Q: What does DFT-PBEsol give for the band of the bend of OH bonded to Si (mixed with the motion of the slab's own bonds; the 3rd highest in wavenumber of 3 such; one mode per cell) at the reacting site after the step Ge-O-H* + HfCl4 → Ge-O-HfCl3* + HCl (earlier: GeCl4 binds at O-H and loses Cl as HCl, then H2O replaces the grafted group's Cl with OH, releasing HCl (three times)) on α-cristobalite SiO2(101) with a single-silanol density of 4.9 nm⁻² (cell area 1.6 nm²) (remark: not checked against measurements; the product may have lower forms; less sure, as it couples to atoms that were held)?
A: The IR band intensity per simulation cell (electric field along the surface normal) is 58 km/mol.